Computed values

Q: What does DFT-PBEsol give for the band of the O-H stretch of hydrogen-bonded OH bonded to two Hf (the lower in wavenumber of 2 such; one mode per cell) at the reacting site after the step N-H* + MoO2Cl2 → N-MoO2Cl* + HCl on aminated monoclinic HfO₂(001) with surface densities of 3.8 bridging NH₂/nm² and 3.8 bridging OH/nm² (simulation cell of 1.1 nm²) (remark: not checked against measurements; the product may have lower forms)?
A: The infrared intensity (per cell, field normal to the surface) is 1.4 km/mol.

Q: What does DFT-PBEsol give for the band of the bend of OH bonded to Si (mixed with the Si-O stretch of OH bonded to Si; motion of the slab's own bonds; one mode per cell) at the reacting site before the step O-H* + Si(nPr)Cl3 → O-SiCl3* + C3H8 on (101) surface of α-cristobalite SiO₂ with 4.9 Q³ silanols/nm² (simulation cell of 1.6 nm²) (remark: not checked against measurements)?
A: The infrared intensity (per cell, field normal to the surface) is 11 km/mol.

Q: What does rev-vdW-DF2 give for the band of the scissor of NH2 bonded to two Ru (one mode per cell) at the reacting site before the step NH2* → NH* + H* (earlier: NH2 is adsorbed alone) on Ru(0001) with no preadsorbed species (simulation cell of 1.0 nm²) (remark: not checked against measurements)?
A: The infrared intensity (per cell, field normal to the surface) is 29 km/mol.

Task: estimate the rev-vdW-DF2 result for the band of the symmetric Si-H stretch of SiH2 bonded to two O (one mode per cell) at the reacting site after the step O-SiH3* + H2O → O-SiH2(OH)* + H2 (earlier: SiH3(NiPr2) binds at O-H and loses NiPr2 as HNiPr2) on amorphous InGaZnO₄ surface with 6.9 OH groups per nm² (simulation cell of 1.2 nm²) (remark: not checked against measurements; one small patch, and a learned potential made the glass; the product may have lower forms).
Answer: infrared intensity (per cell, field normal to the surface) 2.3 km/mol